First-principles data

Calculations on Zr2Cu2Si2AsP (space group P4mm) with r2SCAN yield a Drude plasma frequency of 3.30 eV, a Fermi-surface rms average of vF of 6.80 ×10⁵ m/s, a λ × ρ0 of 32.0 ×10⁻¹⁶ Ω m², a ħω_p,min of 2.14 eV, a maximum Drude plasma frequency of 3.75 eV and a product of resistivity and electron mean free path along the most favourable axis of 25.9 ×10⁻¹⁶ Ω m².
Calculations on HfZr2Ni2Pd2As4 (space group Pm) with r2SCAN yield a Drude plasma frequency of 0.99 eV, a Fermi-surface rms average of vF of 2.40 ×10⁵ m/s, a λ × ρ0 of 127 ×10⁻¹⁶ Ω m², a ħω_p,min of 0.75 eV, a maximum Drude plasma frequency of 1.14 eV and a product of resistivity and electron mean free path along the most favourable axis of 93.2 ×10⁻¹⁶ Ω m².
Calculations on TlCoPaS3 (space group Cmcm) with r2SCAN yield a Drude plasma frequency of 0.86 eV, a Fermi-surface rms average of vF of 1.59 ×10⁵ m/s, a λ × ρ0 of 114 ×10⁻¹⁶ Ω m², a ħω_p,min of 0.16 eV, a maximum Drude plasma frequency of 1.35 eV and a product of resistivity and electron mean free path along the most favourable axis of 47.6 ×10⁻¹⁶ Ω m².
Calculations on Zn3InGa2 (space group C2/m) with r2SCAN yield a Drude plasma frequency of 7.26 eV, a Fermi-surface rms average of vF of 10.8 ×10⁵ m/s, a λ × ρ0 of 10.5 ×10⁻¹⁶ Ω m², a ħω_p,min of 6.31 eV, a maximum Drude plasma frequency of 7.75 eV and a product of resistivity and electron mean free path along the most favourable axis of 9.38 ×10⁻¹⁶ Ω m².